Calculated properties

HSE12s gives LaCu2Zn2B (space group P4/mmm) a calculated band gap of 0.00 eV.
PBEsol gives ordered KNa0.5Li0.5ZnTe2 (space group C222) a calculated band gap of 1.26 eV.